Calculated properties

Pt2ZnGe2 (11-20) surface [#164], thickness t = 8.6 Å
functional: r²SCAN
work function: 4.54 eV

Ni5SnAs2, film, in (001) orientation,, ≈11-Å-thick layer with the outermost As substituted by P, indices in the ordered crystal's lattice basis
functional: GGA-PBEsol
work function: 5.23 eV